TaIrNiZn (I-4m2), (100) surface, 7.8 Å film / MVS / electron work function: 4.8 eV
Ti2NbGe6, (001)-oriented slab, ~14 Å slab cut parallel to the {0001} planes of the hexagonal parent structure / HISS / electron work function: 4.2 eV
CaZn4Al2 (101) surface (I4/mmm), 4.1 Å thick film / DFT-HSE06 / electron work function: 4.4 eV
LaRhSiN (100) surface (P4/nmm), 5.9 Å thick film / DFT-PBEsol / electron work function: 3.5 eV
La3CoGa3Ge2 (10-10) surface (P-62m), 18.6 Å thick film / DFT-PBEsol / electron work function: 2.8 eV
LaYBi (100) surface (I4/mmm), 8.9 Å thick film / vdW-DF-cx / electron work function: 2.4 eV
Ta3Mo (Pmma), (100) surface, 9.2 Å film / DFT-PBEsol / electron work function: 4.8 eV
FePTe (001) surface (P21/c), 11.0 Å thick film / DFT-PBEsol / electron work function: 4.7 eV
Ta2WMo3N4 (110) surface (P4mm), 4.2 Å thick film / BEEF-vdW / electron work function: 3.8 eV
Ba2CuO4 (001) surface (I4/mmm), 6.4 Å thick film / rev-vdW-DF2 / electron work function: 3.4 eV
HfIrGe (100) surface (Pnma), 12.9 Å thick film / HSEsol / electron work function: 3.2 eV
Sr6ZnBi2 (10-10) surface (P-62m), 15.3 Å thick film / HSE12 / electron work function: 2.5 eV
TiTa5 (P21/m), (100) surface, 10.7 Å film / DFT-HSE06 / electron work function: 3.8 eV
BaIr2Sn2 (100) surface (I4/mmm), 4.4 Å thick film / BEEF-vdW / electron work function: 3.9 eV
PdCu2Sn4 (10-11) surface (R-3m), 7.3 Å thick film / DFT-r2SCAN / electron work function: 4.3 eV
RhCu4Zn5 (P4/mmm), (110) surface, 4.2 Å film / DFT-PBEsol / electron work function: 4.7 eV
Ba3Pt7Ga2 (100) surface (C2/m), 4.6 Å thick film / DFT-r2SCAN / electron work function: 3.1 eV
Ni6ZnGa8 (0001) surface (R-3), 9.7 Å thick film / r2SCAN+rVV10 / electron work function: 4.6 eV
Ta2MoN3 (10-11) surface (P-62m), 9.7 Å thick film / r2SCAN+SOC / electron work function: 4.0 eV
V2ZnN (P63/mmc), (10-10) surface, 7.4 Å film / HISS / electron work function: 4.3 eV
Ta2Al3, (100) film, about 9 Å thick / DFT-r2SCAN / electron work function: 4.3 eV
Y4SeS2 (10-11) surface (R-3m), 10.0 Å thick film / BEEF-vdW / electron work function: 3.6 eV
NbMoS4 (Pmmn), atomically thin sheet, 1-layer-thick film / MS-PBEl / electron work function: 6.0 eV
NbMoN (100) surface (P4/nmm), 7.7 Å thick film / DFT-HSE06 / electron work function: 3.7 eV
MgInSnBi, (110) film, about 7 Å thick (on the ordered crystal's own axes), with Pb for the outermost In / DFT-PBEsol / electron work function: 3.9 eV
CoPt3Cu3 (11-20) surface (R3m), 5.3 Å thick film / DFT-r2SCAN / electron work function: 4.9 eV
MgAu3Zn4 (C2/m), (010) surface, 7.3 Å film / DFT-PBEsol / electron work function: 4.1 eV
CaPtAl4 (110) surface (Cmcm), 8.1 Å thick film / HISS (remark: doubtful: the cells may differ in a second way, such as a distortion that only some of them made, so their differences needn't come from the stated change) / electron work function: 3.8 eV
Y2Sc2Ge2N (100) surface (I4/mmm), 4.3 Å thick film / DFT-PBEsol / electron work function: 2.8 eV
CrCuAl (110) surface (P4/nmm), 8.3 Å thick film / DFT-PBEsol / electron work function: 4.9 eV
Ta3Te4 (P63/m), (0001) surface, 3.6 Å film / DFT-HSE06 / electron work function: 4.1 eV
AgCuSn (110) surface (F-43m), 4.3 Å thick film / DFT-PBEsol / electron work function: 4.3 eV